{"formula": "monoclinic ZrO2", "sg": "P21/c", "case": "Mn migration by the interstitial mechanism, path: the lowest for long-range travel along one line, charge +2", "xc": "HSE06 hybrid DFT", "remark": "a change of spin could lower the barrier; a rival form or path lies close; the supercell may bias an open shell's anisotropy; not checked against measurements", "rate of change of the diffusion barrier with equibiaxial tensile strain in the (001) plane [meV/%]": -57, "change in migration barrier per unit tensile strain, uniaxial stress along [100] [meV/%]": 6}